amorphous InGaZnO$_4$ with a low mass density of 5.53 g cm⁻³, O atom (bonded to 2 Ga and 1 Zn; 3.64 Å from the defect) at an O vacancy (charge +2; the missing O was bonded to 1 Ga and 3 Zn; nearest metals Ga at 2.3 Å, Zn at 2.6 Å, Zn at 3.1 Å, Zn at 3.5 Å and Ga at 3.6 Å)
functional: LAK on r²SCAN geometries
remark: such values missed their lab check; a learned potential made the glass
¹⁷O C_Q: 4.65 MHz